Computed values

With ωB97M-V/SMD//B3LYP-D4, we obtain for the aqueous cleavage of the Si-O bond of Si(C2H5)(OH)2-OSiH3 (a cluster model of a low-k film or a silane's monolayer) by water (helped by H3PO4) (associative pathway, 3 additional explicit waters, etchant concentration 1 mol/L) (remark: this method missed its lab check) a gas-phase electronic energy component of the Gibbs free energy of activation at 25 °C of -9.2 kJ/mol, a contribution of implicit solvation to the free energy of activation at 25 °C of 35.9 kJ/mol, a zero-point energy contribution to the Gibbs free energy of activation at 25 °C of 8.6 kJ/mol, a thermal enthalpy correction to ΔG‡ (excluding ZPE) at 25 °C of -6.7 kJ/mol and a −TΔ‡S (25 °C) of 71.7 kJ/mol.
With scalar-relativistic r2SCAN, we obtain for an isolated system of one neutral fluorine atom and one neutral manganese atom (most stable electronic state found) an energy gap between the two lowest electronic configurations found at 0.7 Å of 0.08 eV, an energy gap between the two lowest electronic configurations found at 0.8 Å of 0.17 eV, an energy gap between the two lowest electronic configurations found at 0.9 Å of 0.42 eV, an energy gap between the two lowest electronic configurations found at 1 Å of 0.02 eV, an energy gap between the two lowest electronic configurations found at 1.1 Å of 0.23 eV and an energy gap between the two lowest electronic configurations found at 1.2 Å of 0.26 eV.
Calculations on an O atom (bonded to 2 In, 1 Ga and 1 Zn; 3.03 Å from the defect) at interstitial H (charge +1; as a hydroxyl; nearest metals Zn at 2.5 Å, In at 2.6 Å, In at 2.7 Å, In at 2.9 Å and In at 3.2 Å) in amorphous In-Ga-Zn oxide (In:Ga:Zn = 2:1:1) with LAK on r2SCAN geometries (remark: such values missed their lab check; a learned potential made the glass) yield a ¹⁷O quadrupole coupling C_Q (eQV_zz/h) of 3.63 MHz.
With HISS, we obtain for an O vacancy with added F near the interface of amorphous HfO2 on amorphous InGaZn4O7 (0.2 Å into the amorphous HfO2 from interface 1) (remark: one site in one model; includes a wider rearrangement of the stack; not checked against measurements) a fluorine binding energy (positive when bound, relative to the free atom) for a charge-conserving reaction at q = +1 of 6.35 eV.
With RPBE + defect scattering theory, we obtain for Sb on Rh's site in Rh in Fm-3m a residual resistivity increase per at.% of defects, dilute limit of 3.55 μΩ cm per at.%.
With DFT (r2SCAN), we obtain for lithium at an interstitial site in ferroelectric orthorhombic zirconium dioxide (remark: this charge state isn't settled) a shortest Li–O bond length, q = -1 of 1.81 Å.
Calculations on the reaction SiMe3(NMe2) → SiMe3* + NMe2* (SiMe3(NMe2) = (dimethylamino)trimethylsilane) on clean TiN(100) (A = 1.16 nm², P = 10 Pa) with transition-state theory on r2SCAN+rVV10 (remark: this method missed its lab check on sticking probabilities; the product can fall back, so it assumes a further step that takes 1 s; with estimated vibrations) yield a log10 of the net rate per site in s⁻¹ at 150 °C, ignoring competing reactions of -9.0, a log10 of the net rate per site in s⁻¹ at 250 °C, ignoring competing reactions of -10.4, a log10 of the net rate per site in s⁻¹ at 350 °C, ignoring competing reactions of -11.4 and a log10 of the net rate per site in s⁻¹ at 450 °C, ignoring competing reactions of -12.0.
With B3LYP-D4/C-PCM with no outer waters, we obtain for [SnF(OH)4(H2O)]- in aqueous media (geometry: octahedral, multiplicity: 1) a bond length r(O-H) at the H bearing the most positive charge of 0.972 Å, a zero-point vibrational energy of 202.3 kJ/mol and a tin coordination number (CN) of 6.